Computed values

Formula  Symmetry  Method  Result
rock-salt indium monoselenide  -  rev-vdW-DF2  density of states within about 0.2 eV of the Fermi level 0.513 states/eV per atom; mean Fermi velocity 8.202 10⁵ m/s
Au1 Pb2 Pt1  Pmma, #51  SCAN+rVV10  density of states within about 0.2 eV of the Fermi level 0.400 states/eV per atom; energy relative to the P-3m1 structure 50.64 meV/atom